Computed values

When S3 W1 (#130) is calculated with HSE06+D3, the volume per atom is 24.2 Å³/atom.
We ran HISS on Mg5 O2 Te3 (#119) and found that its conduction-band effective mass is 0.24 m₀.
When SrCaCl4 (Cmmm) is calculated with AFQMC, the cohesive energy is 4.279 eV per atom.
We ran DFT-PBEsol on ordered Zn<sub>0.25</sub>Cd<sub>0.75</sub>S<sub>0.25</sub>Se<sub>0.5</sub>Te<sub>0.25</sub> (#38) and found that its bulk elastic modulus is 51 GPa.
We ran DFT-HSE06 on Pb1 S3 Se2 Zn4 (#12) and found that its computed lowest direct bandgap is 1.225 eV.
We ran DFT-HSE06 on ordered In<sub>0.2</sub>Al<sub>0.8</sub>Sb<sub>0.2</sub>As<sub>0.8</sub> (#160) (ε<sub>biax</sub> = -1% in the (11-20) plane) and found that its lowest optical-branch frequency at the BZ center (negative for an imaginary mode) is 39.77 cm^-1.
We ran DFT-r2SCAN on infinite-layer LaNiO<sub>2</sub> and found that its DOS within ~0.4 eV of E<sub>F</sub> is 0.132 states/eV per atom, its DOS spin polarization near E<sub>F</sub> is 46.61 % and its maximum site-projected spin moment is 0.926 μB.
We ran DFT-HSE06 on Ti2MoAlC2 (P3m1) and found that its computed band gap E<sub>g</sub> is 0.00 eV.
When TaAgZnIn (P4mm) is calculated with DFT-PBEsol, the lowest optical-branch frequency at the BZ center (negative for an imaginary mode) is 77.21 cm^-1.
When Ga1 Sb1 Te1 Zn1 (#160) is calculated with GW (G₀W₀@HSE06), the computed band gap E<sub>g</sub> is 1.62 eV.
When Mg1 S1 Se5 Zn5 (#6) is calculated with DFT-PBEsol, the volume per atom is 22.4 Å³/atom.
We ran PET-OMat-S (machine-learned potential) on B1 K1 O4 Ti1 (#82) and found that its volume per atom is 15.2 Å³/atom.